DFT results

- MoF6(a) → MoF5(a) + F(a) on the Mo(321) surface with a preadsorbed hydrogen density of 10.8 atoms/nm², simulation cell of 1.11 nm² in the surface plane: optB88-vdW//rev-vdW-DF2 (remark: the same calculation in rev-vdW-DF2 missed its lab check on clean surfaces' barriers; further bonds break past the saddle) energy of the transition state relative to the gas-phase reactant -2.51 eV